First-principles data

Within r²SCAN+U, MnLi2GeO4 (space group Pmn21) is found to have an average Li Bader charge of 0.89 e, an average Mn Bader charge of 1.48 e, an average Ge Bader charge of 2.42 e and an average O Bader charge of -1.42 e.

Within r2SCAN meta-GGA, In4Pt2Pd3 (space group C2/m) is found to have a L* value of 75, a CIELAB a* of 5, a color parameter b* of 5 and a CIELAB chroma of 7.

Within r2SCAN meta-GGA, Ag3CuSr2 (space group Fmmm) is found to have a DOS(EF) of 0.36 per eV per atom.

AuNi4Zr (space group F-43m) was studied in r2SCAN meta-GGA, where its B0 equals 202 GPa.

Within r²SCAN+rVV10, C6H9CdCl2N3S (space group P-1) is found to have an electric field gradient Vzz at Cd of 4.78 ×10²¹ V/m², a η of the EFG at Cd of 0.76, an electric field gradient Vzz at S of 20.5 ×10²¹ V/m², a η of the EFG at S of 0.34, a S NQCC (absolute value) of 34.4 MHz and a highest nuclear quadrupole resonance frequency of sulfur of 17.5 MHz.

Within r2SCAN meta-GGA, Ce2N2S (space group P-3m1) is found to have a density-of-states mass of conduction electrons of 5.1 m_e, a conduction band effective density of states Nc at 300 K of 2.9e+20 cm⁻³, an E_CB2 − E_CB1 of 0.17 eV, a hole effective mass mp* of 1.4 m_e, a mdh* of 4.0 m_e and a VB effective density of states at 300 K of 2e+20 cm⁻³.

Within r2SCAN meta-GGA, BaCuGaP2 (space group C2/m) is found to have an energy above the hull (EAH) of 45 meV/atom, a cohesion energy of 3.81 eV atom⁻¹ and a theoretical density of 4.96 g/cm3.

Ag5Y4Ba (space group P4/mmm) was studied in r2SCAN meta-GGA, where its R at λ = 450 nm equals 39 %, its R at λ = 550 nm equals 34 %, its R at λ = 633 nm equals 41 % and its R at λ = 650 nm equals 43 %.

In4Au3Sr (space group P4/mmm) was studied in r2SCAN meta-GGA, where its Drude plasma frequency equals 5.97 eV, its root-mean-square Fermi velocity equals 9.63 ×10⁵ m/s, its ρλ equals 13.7 ×10⁻¹⁶ Ω m², its smallest intraband plasma frequency equals 4.68 eV, its largest principal plasma frequency equals 6.52 eV and its ρλ along the most favorable axis equals 11.3 ×10⁻¹⁶ Ω m².

Within r2SCAN meta-GGA, Ta3Nb3Sb2 (space group Pmm2) is found to have a ρλ product along the least favorable axis of 33.1 ×10⁻¹⁶ Ω m².

Within r2SCAN meta-GGA, V5MoRu2 (space group I4/mmm) is found to have a V 3d orbital occupancy per atom of 3.9, an occupied V 3d band center relative to the Fermi level of -2.05 eV, a Mo 4d orbital occupancy per atom of 5.4, an occupied Mo 4d band center relative to the Fermi level of -2.57 eV, a Ru 4d orbital occupancy per atom of 7.3 and an occupied Ru 4d band center relative to the Fermi level of -3.36 eV.

Within r2SCAN meta-GGA, CrErB4 (space group Pbam) is found to have a DOS(EF) of 0.036 per eV per atom.

Within r2SCAN meta-GGA, SnPbSr2O6 (space group P21/c) is found to have a hole effective mass at 12° from the a axis of 2.3 m_e, an effective mass of holes in the b direction of 2.6 m_e and a hole mass 12° off the ab-plane normal of 3.0 m_e.

Within r2SCAN meta-GGA, Zn3Ca4Ge (space group R-3m) is found to have a DOS(EF) of 0.65 per eV per atom.

Within r²SCAN+rVV10, BaAg2GeTe3S (space group P1) is found to have a stiffness matrix element C24 of 0.5 GPa, a stiffness matrix element C25 of 0.8 GPa, a stiffness matrix element C26 of -10.2 GPa, a stiffness matrix element C34 of -0.9 GPa, a stiffness matrix element C35 of 6.1 GPa and a stiffness matrix element C36 of 3.5 GPa.

CuPd9Cr2 (space group P4/mmm) was studied in r2SCAN meta-GGA, where its B0 equals 171 GPa.

Within r2SCAN meta-GGA, NbNa2FrO4 (space group I-42m) is found to have a first-neighbor distance r(Nb–O) of 1.86 Å, a first-neighbor distance r(Na–O) of 2.42 Å and a first-neighbor distance r(Fr–O) of 2.99 Å.

V3MgCs2F12 (space group C2/m) was studied in r²SCAN+U, where its volume per atom equals 16 A^3/atom.

V5Ti2Li5O12 (space group P1) was studied in r²SCAN+U, where its first-neighbor distance r(Ti–O) equals 1.93 Å, its first-neighbor distance r(Li–O) equals 1.99 Å and its first-neighbor distance r(V–O) equals 2.02 Å.

Sn2Au3Ag (space group Cmcm) was studied in r2SCAN meta-GGA, where its electric field gradient Vzz at Ag equals -4.04 ×10²¹ V/m² and its η of the EFG at Ag equals 0.89.

Within r2SCAN meta-GGA, RuTa2O7F (space group Cmmm) is found to have a bulk/shear modulus ratio of 1.96, a longitudinal elastic wave velocity (vl) of 7.26 km/s, a shear sound velocity of 4.00 km/s, an average speed of sound of 4.46 km/s, a Debye temperature θD of 584 K and a κ_min of 1.6 W/(m K).

Within r²SCAN+rVV10, Y4GeTe4 (space group C2/m) is found to have a L* value of 66, a CIELAB a* of 1, a color parameter b* of 2 and a CIELAB chroma of 2.

RhWTa6 (space group Pm-3) was studied in r2SCAN meta-GGA, where its first-neighbor distance r(Ta–Ta) equals 2.59 Å, its first-neighbor distance r(Ta–Rh) equals 2.89 Å and its first-neighbor distance r(Ta–W) equals 2.89 Å.

Within r2SCAN meta-GGA, Nb4Zr2C3P3 (space group C2/c) is found to have a ρλ product along the least favorable axis of 26.1 ×10⁻¹⁶ Ω m².